formula & symmetry & method & result \\
\hline
NiAs-type ZrTe & P6$_3$/mmc, no. 194 & r2SCAN+rVV10 & formation energy -1.0 eV/atom \\
Ti$_3$Zn$_2$N$_2$ & P$\bar{3}$m1, no. 164 & r²SCAN & formation energy -1.2 eV/atom \\
(100)-oriented ordered OsTe$_{1.5}$Se$_{0.5}$ surface & P2$_1$, no. 4 & r2SCAN+rVV10 & surface energy 1.3 J/m2 \\
(211)-oriented Ni$_3$PtN surface & Pm$\bar{3}$m, no. 221 & r²SCAN & surface energy 2.0 J/m2 \\